DFT results

Task: estimate the ωB97X-D3(BJ) result for the reaction of Rh(hfac)(CO)2 with AlCl3 in the gas phase to give RhCl(CO)2 and Al(hfac)Cl2 (hfac: hexafluoroacetylacetonate).
Answer: transition-state entropy at 298 K and 1 bar (relative to the separated reactants, singlet path, step 2 of 2) -187.3 J/(mol K) and zero-point contribution to the transition-state enthalpy (relative to the separated reactants, singlet path, step 2 of 2) 2.3 kJ/mol

Q: What does ωB97X-D3(BJ) give for the reaction of PtF6 with CH3CH2OH to form Pt(CH3CH2O)F5 and HF in the gas phase?
A: The transition-state entropy at 298 K and 1 bar (relative to the separated reactants, triplet path, step 2 of 2) is -123.8 J/(mol K) and the zero-point contribution to the transition-state enthalpy (relative to the separated reactants, triplet path, step 2 of 2) is -9.4 kJ/mol.

Q: What does ωB97X-D3(BJ) give for the gas-phase ligand exchange Rh(hfac)(CO)2 + Si2H6 → RhH(CO)2 + CF3C(O)CHC(CF3)OSiH2SiH3 (hfac: hexafluoroacetylacetonate)?
A: The transition-state entropy at 298 K and 1 bar (relative to the separated reactants, singlet path, step 2 of 2) is -167.9 J/(mol K) and the zero-point contribution to the transition-state enthalpy (relative to the separated reactants, singlet path, step 2 of 2) is 1.9 kJ/mol.

Task: estimate the ωB97X-D3(BJ) result for the vapor-phase conversion of RhF6 and Zn(C2H5)2 into Rh(C2H5)F5 and Zn(C2H5)F by exchange of ligands.
Answer: transition-state entropy at 298 K and 1 bar (relative to the separated reactants, quartet path, step 1 of 2) -118.0 J/(mol K) and zero-point contribution to the transition-state enthalpy (relative to the separated reactants, quartet path, step 1 of 2) -15.4 kJ/mol

Q: What does ωB97X-D3(BJ) give for the gas-phase ligand exchange PtF6 + SiH3N(CH3)2 → Pt(N(CH3)2)F5 + SiH3F?
A: The transition-state entropy at 298 K and 1 bar (relative to the separated reactants, triplet path, step 2 of 2) is -127.3 J/(mol K) and the zero-point contribution to the transition-state enthalpy (relative to the separated reactants, triplet path, step 2 of 2) is -7.7 kJ/mol.

Task: estimate the ωB97X-D3(BJ) result for the vapor-phase conversion of In(C2H5)2F and Zn(C2H5)2 into In(C2H5)3 and Zn(C2H5)F by exchange of ligands.
Answer: transition-state entropy at 298 K and 1 bar (relative to the separated reactants, singlet path) -200.9 J/(mol K) and zero-point contribution to the transition-state enthalpy (relative to the separated reactants, singlet path) 2.7 kJ/mol

Task: estimate the ωB97X-D3(BJ) result for the gas-phase ligand exchange Pt(MeCp)(CH3)3 + Al(C2H5)3 → Pt(C2H5)(MeCp)(CH3)2 + Al(C2H5)2(CH3).
Answer: transition-state entropy at 298 K and 1 bar (relative to the separated reactants, singlet path, step 2 of 2) -241.6 J/(mol K) and zero-point contribution to the transition-state enthalpy (relative to the separated reactants, singlet path, step 2 of 2) 13.1 kJ/mol

Task: estimate the ωB97X-D3(BJ) result for the vapor-phase conversion of HfI4 and BCl3 into HfClI3 and BCl2I by exchange of ligands.
Answer: transition-state entropy at 298 K and 1 bar (relative to the separated reactants, singlet path, step 1 of 2) -160.5 J/(mol K) and zero-point contribution to the transition-state enthalpy (relative to the separated reactants, singlet path, step 1 of 2) 0.4 kJ/mol

Task: estimate the ωB97X-D3(BJ) result for the gas-phase reaction Ti(N(CH3)2)4 + Si(NH2)4 → Ti(N(CH3)2)3(NH2) + Si(NH2)3(N(CH3)2) (second reactant: a molecular model of an amino group; surface modeled: silicon nitride).
Answer: transition-state entropy at 298 K and 1 bar (relative to the separated reactants, singlet path, step 2 of 2) -217.9 J/(mol K) and zero-point contribution to the transition-state enthalpy (relative to the separated reactants, singlet path, step 2 of 2) 10.0 kJ/mol